DFT results

At the DFT (r2SCAN) level, Na<sub>4</sub>Mn<sub>3</sub>ZrSe<sub>8</sub> (R-3m) shows a local magnetic moment on Mn of 4.16 Bohr magnetons and a local magnetic moment on Zr of 0.07 Bohr magnetons.
According to DFT (r2SCAN), Co<sub>2</sub>Ni<sub>3</sub>Pt (R-3m) has a local magnetic moment on Ni of 0.83 Bohr magnetons and a local magnetic moment on Pt of 0.35 Bohr magnetons.
According to r2SCAN+U+rVV10, Sn<sub>2</sub>MoF<sub>8</sub> (P-1) has a local magnetic moment on Mo of 1.09 Bohr magnetons.
At the r2SCAN+U level, Na2CrH2F8 (C2/m) shows a local magnetic moment on Cr of 1.63 Bohr magnetons.
At the r2SCAN+rVV10 level, Tl<sub>2</sub>Y<sub>2</sub>PaSe<sub>6</sub> (C2/m) shows a local magnetic moment on Pa of 0.96 Bohr magnetons.
At the DFT (r2SCAN) level, monoclinic Tl2Ag2US4 (C2/m, monoclinic) shows a local magnetic moment on U of 1.95 Bohr magnetons.
At the DFT (r2SCAN) level, TiVCo<sub>2</sub> (P4/mmm) shows a local magnetic moment on Ti of -0.32 Bohr magnetons, a local magnetic moment on V of 0.87 Bohr magnetons and a local magnetic moment on Co of 1.42 Bohr magnetons.
At the r2SCAN+rVV10 level, K<sub>4</sub>LaNp<sub>3</sub>S<sub>8</sub> (R-3m) shows a local magnetic moment on La of 0.03 Bohr magnetons and a local magnetic moment on Np of 3.66 Bohr magnetons.